First-principles data

According to PBEsol, AlCu$_{3}$Ni [Cm, #8] has a net moment of 0.03 μB per atom.
At the HSE06 level, NiPtCo$_{2}$Fe$_{2}$(10$\bar{1}$0) [P$\bar{3}$m1, #164] (14.0 Å slab) shows a net moment of 1.91 μB per atom.
At the BEEF-vdW level, CrAgSrTe$_{3}$ [P2$_{1}$/m, #11] shows a net moment of 0.50 μB per atom.
According to LDA, GaNiRuMn [F$\bar{4}$3m, #216] has a net moment of 0.96 μB per atom.
According to r²SCAN, In$_{2}$CrSe$_{2}$S$_{2}$ [Imma, #74] has a net moment of 0.52 μB per atom.
At the PBEsol level, CoSrTeO$_{5}$(0 1 0) [C2/c, #15] (9.4 Å slab) shows a net moment of 0.38 μB per atom.
According to HSE06, MnCo2Ge [I4/mmm] has a net moment of 1.37 μB per atom. Experiment gives MnCo2Ge (L21, Fm-3m) a saturation moment per atom of 1.28 μB (spontaneous magnetisation at 4.2 or 5 K).
At the HLE17 level, Mn2As2O7 [C2/m] (remark: not the ground state) shows a net moment of 0.91 μB per atom.
At the PBEsol level, the (110) surface of Mn4Co3Ni [P4/mmm] (4.0 Å film) shows a net moment of 1.98 μB per atom.
According to PBEsol, K2NiF4-type CoK$_{2}$F$_{4}$ [I4/mmm, #139] has a net moment of 0.43 μB per atom.
At the r²SCAN level, Fe$_{8}$Si(1 0 1) [I4/mmm, #139] (6.2 Å slab) (remark: doubtful: this method may have relaxed the cell to another structure than the given one) shows a net moment of 2.46 μB per atom.
At the optB86b-vdW level, the (001) surface of MnZrS3 [P21/m] (14.4 Å film) shows a net moment of 0.98 μB per atom.
According to PBEsol, the (001) surface plane of tetragonal U2RuC2 (uranium ruthenium carbide) [I4/mmm, #139] (18.5 Å thick film) has a net moment of 0.21 μB per atom.
At the HSE12s level, double perovskite PtNiLa$_{2}$O$_{6}$(0 1 0) (5.7 Å slab) shows a net moment of 0.20 μB per atom.
According to HSE06, Ag4MnCoAl2S8 [C2] has a net moment of 0.38 μB per atom.
According to HSE06, Fe4NiAl3 [Cmmm] has a net moment of 1.28 μB per atom.
According to HSE06, a thin (100)-oriented layer of Ga$_{2}$Nb$_{2}$Ti (~14 Å thick, indexed on the ordered crystal's axes, outermost Ga replaced by In) has a net moment of 0.21 μB per atom.
According to PBEsol, Mg4NiRhCo2Sb4 [I222] has a net moment of 0.14 μB per atom.
According to HSE06, Pt$_{5}$Co$_{3}$(1 1 0) [P4/mmm, #123] (7.6 Å slab) (remark: doubtful: the cells may be in different spin or electronic states, so their differences needn't come from the stated change) has a net moment of 1.10 μB per atom.
At the r²SCAN level, ZnNi$_{2}$Co(11$\bar{2}$0) [R$\bar{3}$m, #166] (6.3 Å slab) shows a net moment of 0.76 μB per atom.
At the HSE06 level, GaCo$_{4}$Sc$_{5}$(1 1 0) [P4/mmm, #123] (8.8 Å slab) shows a net moment of 0.20 μB per atom.
At the r²SCAN+rVV10 level, Mg2MnBr6 [P-31m] shows a net moment of 0.56 μB per atom.
According to PBEsol, Ni$_{3}$Rb$_{2}$S$_{4}$(1 1 0) [Fmmm, #69] (7.5 Å slab) has a net moment of 0.09 μB per atom.
According to WC, the (010) surface of WVO4 [Pbcn] (11.0 Å film) (remark: not the ground state) has a net moment of 0.44 μB per atom.